Relaxed structures from a DFT study of the recoil ejection of Br from the surface of amorphous HfO2 with 6.7 OH per nm², then modified (OH replaced by Br: 3.3 per nm²)

They can include metastable forms, forms that only their symmetry keeps from distorting, and reference structures, such as a clean host or a free molecule. Many lattices were held, and may come from another functional. Learned potentials proposed many of the starting structures, and made any amorphous part.

A slab (4 Br, 10 H, 28 Hf and 59 O atoms), relaxed in r2SCAN with the first 49 atoms held:
101
Lattice="11.0452 0 0 -0.3012 10.8186 0 0 0 27.5" pbc="T T F"
H 3.936 6.808 2
O 4.147 7.473 2.655
H 0.503 1.544 3.021
H 2.618 3.776 3.006
O 1.034 0.885 3.479
O 1.971 3.436 3.627
H 6.892 8.544 3.691
O 1.544 9.102 3.869
O 9.528 8.735 4.066
Hf 3.057 7.979 4.209
H 4.377 10.627 4.22
O 2.018 6.307 4.3
O 4.565 9.685 4.311
O 6.901 8.257 4.61
Hf -0.088 9.996 4.558
O 10.165 4.413 4.75
Hf 2.333 1.742 4.914
O 4.261 1.958 4.916
Hf 1.026 4.792 4.981
H 6.879 6.044 4.958
O 9.872 0.572 5.287
O 6.962 5.309 5.578
O 7.571 2.533 5.751
Hf 8.725 8.243 5.782
O 1.72 0.124 5.932
Hf 5.617 9.168 6.042
O 1.548 3.061 6.13
Hf 8.717 4.309 6.109
O 3.958 7.954 6.117
Hf 5.618 2.347 6.356
O 9.403 6.454 6.389
O 10.53 9.066 6.431
O 5.564 0.263 6.567
Hf 8.797 1.012 6.78
O 7.66 9.826 6.836
O 0.983 5.385 6.872
O 5.046 4.194 6.951
O 6.887 7.56 6.973
O 9.74 2.813 7.215
Hf 6.206 5.764 7.69
O 1.466 8.172 7.661
Hf 0.733 10.249 7.7
Hf -0.152 6.857 7.828
Hf 0.517 3.438 7.92
O 7.726 4.499 7.956
O 4.279 2.079 8.061
O 6.846 1.814 8.203
Hf 3.387 7.977 8.179
O 5.192 9.052 8.168
O 9.969 0.175 8.257
O 0.982 1.47 8.319
O 4.172 6.154 8.341
O 10.3 5.084 8.641
O 2.815 10.222 8.567
Hf 5.182 0.34 8.655
Hf 7.335 8.7 8.737
Hf 4.037 3.972 8.823
O 9.363 8.092 8.77
O 2.064 4.06 9.184
O 6.744 6.862 9.403
O 6.678 10.441 9.539
Hf 7.429 3.179 9.572
O 5.811 4.351 9.598
O 0.451 9.846 9.722
Hf 10.777 1.059 9.985
O 0.393 6.923 9.957
O -0.033 3.14 10.078
O 8.842 1.749 10.232
O 2.973 8.164 10.222
O 4.452 0.218 10.607
O 3.822 2.822 10.606
Hf 10.313 5.108 10.622
Hf 2.309 10.162 10.62
Hf 10.047 8.543 10.669
O 8.305 4.693 10.796
O 1.662 1.163 10.914
O 7.879 8.633 10.862
O 6.503 1.882 11.002
Hf 7.911 0.233 11.145
Hf 1.855 3.232 11.143
O 3.489 5.373 11.191
Hf 7.466 6.542 11.215
Hf 2.054 6.746 11.338
O 9.566 10.462 11.271
O 9.478 6.791 11.612
O 0.954 5.056 11.703
Hf 4.755 1.78 11.948
O 0.917 8.597 11.952
O 6.078 6.182 12.515
O 3.133 3.209 12.923
O 5.626 3.448 12.944
H 6.588 3.528 12.91
Hf 4.45 5.192 12.935
H 0.892 8.918 12.866
Br 10.904 2.543 13.063
O 2.998 6.833 13.16
Br 2.954 10.695 13.36
Br 6.828 0.083 13.501
H 2.698 3.002 13.767
H 2.885 7.233 14.03
Br 4.211 5.198 15.502
